First-principles data

SiC (silicon carbide) (F-43m), substitutional P on the Si site at the Si-core 90° Shockley partial, Burgers vector 1/6⟨112⟩, line along ⟨110⟩, glide plane (111), core structure: glide set, with the double-period reconstruction, one defect per 12.3 Å of line | r2SCAN meta-GGA | distance between phosphorus and its closest atom in the bulk, charge +1 1.82 angstrom | net charge on the phosphorus atom from Löwdin population analysis, for the bulk defect with total charge +1 1.29 e